The etch step (*O)3Si(CF3) + HCl(g) → (*O)2SiCl(CF3) + *OH (HCl breaking the Si-O back bond) on α-cristobalite SiO₂ cut along the (101) plane and hydroxylated to 4.9 Q³ Si–OH groups per nm² (simulation cell of 1.63 nm²) was studied in HSE06-D3(BJ)//r²SCAN+rVV10 with a CCSD(T) cluster correction (remark: r2SCAN+rVV10 missed its lab check on barriers), where its forward barrier from the adsorbed state equals 1.84 eV, its transition-state energy relative to the separated reactants equals 1.46 eV and its Ea,rev equals 1.05 eV.